{"compound": "amorphous Ga-Zn oxide (Ga:Zn = 1:2)", "system": "O atom (bonded to 2 Ga and 1 Zn; 3.84 Å from the defect) at an O vacancy (charge 0; the missing O was bonded to 1 Ga and 2 Zn; nearest metals Ga at 1.5 Å, Zn at 1.5 Å, Zn at 1.9 Å, Ga at 3.0 Å and Zn at 3.3 Å)", "method": "r²SCAN", "remark": "not checked against measurements; a learned potential made the glass; with the core hole its sign may differ", "initial-state ΔBE(O 1s) vs. the O mean in the defect-free film [eV]": -0.04, "initial-state chemical shift of the O 1s XPS binding energy from the same atom's defect-free value [eV]": -0.11}
{"compound": "bare Cu2O(111)", "system": "C atom (bonded to O and Mo, and to Cu of the surface) of intact adsorbed Mo(CO)6, coverage 0.81 per nm²", "method": "PBEsol ΔSCF on r2SCAN+rVV10 geometries", "remark": "not checked against measurements; another termination may be more stable; the surface is metastable, as it has a lower form; partly dissociated, with a bond stretched by over 18%; includes a rearrangement of the slab; a bond of the surface opens; less sure, as electrons probably drifted into a level that the hole pulls down", "C 1s CLS relative to the C bonded to O and Mo in gas-phase molybdenum hexacarbonyl [eV]": -1.76}
{"compound": "clean α-Al2O3(0001) surface", "system": "etch step Cl2(g) → Cl (on 1 Al) + Cl (on 1 O), with the surface's O-Al formed (Cl2 breaking its Cl-Cl bond), lateral cell area of 1.37 nm²", "method": "RPBE//r2SCAN+rVV10", "remark": "not checked against measurements", "activation energy from the adsorbed state [eV]": 0.61, "apparent activation barrier relative to the separated reactants [eV]": 0.37, "reverse reaction barrier [eV]": 0.56}
{"compound": "Nb2N", "space_group": "P-31m", "system": "Cd on Nb's site, rich limits set by the pure elements or spontaneous vacancies, ignoring other compounds", "method": "RPBE on r2SCAN geometries", "remark": "not checked against measurements", "heat of solution of bulk cadmium at the Nb-rich limit [eV]": 3.10, "heat of solution of bulk cadmium at the N-rich limit [eV]": 1.88}
{"compound": "MgBr2 on SnSe2 (antiparallel heterobilayer, AbC AcB stacking)", "system": "stacking order: bottom → top, anions: uppercase, in-plane lattices: strained to match", "method": "HSE06-D3(BJ) on r2SCAN+rVV10 geometries", "remark": "not checked against measurements", "out-of-plane potential difference (top minus bottom, in vacuum) [mV]": 97.0}
{"compound": "short-circuited IrO2(100)/Hf0.5Zr0.5O2(001)/IrO2(100) capacitor with a polar Pca2_1 film and O-terminated electrodes", "system": "8 cation planes thick, ordered alloy, rutile IrO2 strained to fit the film, abrupt single-domain model, polarization counted from cubic fluorite, with 1/2 O added for each outermost cation at its top interface, polarized toward the top interface, reached by spontaneous reversal from the opposite polarity, planes counted from the interface that the polarization points away from", "method": "r2SCAN+rVV10", "remark": "not checked against measurements", "cation–anion polar displacement along the film normal in cation plane 8 [angstrom]": 0.23}
{"compound": "bare Ni(111) surface", "system": "ordered monolayer of the phosphonic acid C12H24F3O3P (R-PO(OH)2 → RPO3H* + ½ H2, R = 12,12,12-trifluorododecyl), 3.21 × 10¹⁴ molecules/cm², 1 per cell", "method": "rev-vdW-DF2", "remark": "this kind of calculation missed its lab check", "adlayer thickness from the outermost atom of the uncoated surface to that of the adsorbates, disregarding hydrogen [angstrom]": 13.5}
{"compound": "aqueous cleavage of the Ge-H bond of Ge(GeH3)3-H (a cluster model of germanium) by HF with H3O⁺", "system": "reactants plus 3 explicit H2O, preformed etchant complex conc. 1 M, direct non-adduct route", "method": "ωB97M-V/SMD//B3LYP-D4", "remark": "this method missed its lab check; ωB97M-V's barriers for Ge and SiGe are far above those from measured etch rates", "ΔE‡_elec(gas) contribution to ΔG‡ (25 °C) [kJ mol⁻¹]": 42.1, "continuum solvation contribution to the Gibbs energy of activation at 25 °C [kJ mol⁻¹]": 36.4, "ZPE correction to the activation free energy at 25 °C [kJ mol⁻¹]": -0.6, "thermal enthalpy correction to ΔG‡ (excluding ZPE) at 25 °C [kJ mol⁻¹]": 4.4, "activation entropy term −TΔS‡ at 25 °C [kJ mol⁻¹]": 47.7}
{"compound": "hydroxylated α-cristobalite SiO2(101) (4.9 OH/nm², single silanols)", "system": "etch step (*O)3Si(CH3) + HCl(g) → (*O)3SiCl + CH4(g) (HCl replacing CH3), periodic slab with a lateral area of 1.63 nm²", "method": "transition-state theory on HSE06-D3(BJ)//r2SCAN+rVV10 with a CCSD(T) cluster correction", "remark": "r2SCAN+rVV10 missed its lab check on barriers", "base-10 logarithm of the first-order rate constant in s⁻¹ for reaction of the adsorbed reactant at 25 °C": -27.4, "base-10 logarithm of the first-order rate constant in s⁻¹ for reaction of the adsorbed reactant at 250 °C": -10.3, "base-10 logarithm of the first-order rate constant in s⁻¹ for reaction of the adsorbed reactant at 600 °C": -1.2}
{"compound": "hexagonal boron nitride", "system": "B-on-N antisite defect neighboring Si on the B site, at the measured lattice, charge 0, spin 1/2, about Cs symmetry, nucleus: N with 3 B at 1.44 to 1.45 Å, 2.92 Å from the atom with the most spin, mean of 2 alike", "method": "r2SCAN on HSE06 geometries", "remark": "in a test radical the isotropic part was over 25% off the all-electron value", "¹⁴N Fermi contact hyperfine constant [MHz]": 7.63, "¹⁴N anisotropic hyperfine constant b (A∥ = a + 2b) [MHz]": 1.93}
{"compound": "clean β-Si3N4(10-10) slab", "system": "C atom (in C5H7O2; bonded to O and 2 C; one of 2 alike) of reacted acetylacetone (enol) (split into C5H7O2 (on Si) and H (on N)), surface coverage 0.76 nm⁻²", "method": "r2SCAN on r2SCAN+rVV10 geometries", "remark": "other products may be lower; less sure, as electrons probably drifted into a level that the hole pulls down", "Bader charge on C in the core-hole state, including the charge of the hole [e]": -0.48, "Bader electrons gained by the adsorbate upon core-hole creation (overestimates the charge transfer)": 0.83}
{"compound": "diamond-cubic Ge", "space_group": "Fd-3m", "system": "S on Ge's site, in its lowest form at each charge", "observed": "Ge (Fd-3m): defect level below the conduction band 0.3 eV (for S, donor (+/0), substitutional)", "method": "HSE06", "transition level ε(0/+1) measured from the VBM [eV]": 0.48, "rate of change with pressure of E_T − E_V for the (+1/0) level [meV/GPa]": -18, "rate of change with pressure of E_C − E_T for the (+1/0) level [meV/GPa]": 69}
{"compound": "(CH3)2NNH2 adsorbed on Ru(0001) precovered with 1.3 dmpd per nm²", "system": "1.59 nm² cell, dmpd: 2,4-dimethylpentadienyl", "method": "RPBE//rev-vdW-DF2", "remark": "the same calculation in rev-vdW-DF2 missed its lab check on clean surfaces; the clean surface's cell may differ in width", "coverage-induced change in adsorption energy from the clean surface (positive if weaker) [eV]": 0.34}
{"compound": "[Ga(H2PO4)2(H2O)4]⁺(aq) + H2PO4⁻(aq) ⇌ [Ga(H2PO4)3(H2O)3](aq) + H2O", "system": "ligand, in any protonation state: phosphate", "method": "LC-ωPBE-D3(BJ)/SMD//B3LYP-D4 with no outer waters", "remark": "the same calculation in ωB97M-V/SMD missed its lab check; the method's mean absolute error on like measurements is 10.4 log units; a structure keeps a stray imaginary mode", "log₁₀ K_bind (25 °C)": 9.7}
{"compound": "w-ZnO:Mn with Mn at 16.7% of cation sites", "system": "zero stress, one Zn40Mn8O48 SQS supercell, best unconstrained minimum-energy path found for switching 48 f.u.", "method": "r²SCAN", "remark": "not checked against measurements; a structure has almost no gap, so the k-mesh may be too coarse; an electronic state is unsure", "energy barrier for polarization reversal [meV per formula unit]": 58.4}
{"compound": "otherwise clean GaN(10-10) surface", "system": "reaction N2H4(g) + H* → N2H3* + H2(g) (exchange with a surface group; the molecule's H atom bonds to the surface group's H atom, and the rest of the molecule stays on the surface) at a surface Ga atom, 1.32 nm² slab cell", "method": "r2SCAN+rVV10", "remark": "not checked against measurements", "reaction energy from separated reactants to separated products [eV]": -0.55, "reaction energy from separated reactants to separated products, best site found [eV]": -1.22, "E(adsorbed products) − E(separated reactants), before desorption [eV]": -0.75, "E_des of the gaseous product [eV]": 0.20}